Simulation summary

With r2SCAN+rVV10, we obtain for a shorted capacitor of polar (Pca21) Hf0.5Zr0.5O2 (001) between Mo(110) electrodes (8 cation planes thick, ordered alloy, at +2% biaxial strain, bcc Mo strained to fit the film, abrupt single-domain model, polarization counted from cubic fluorite, at the interface that the polarization points toward) (remark: not checked against measurements; the film reconstructed here) a 2D density of Hf(film)···Mo(electrode) close contacts of 13.3 per nm², a d_min(Hf_film–Mo_electrode) of 2.83 Å and an average Hf–Mo contact length (Hf in the film, Mo in the electrode) of 3.25 Å.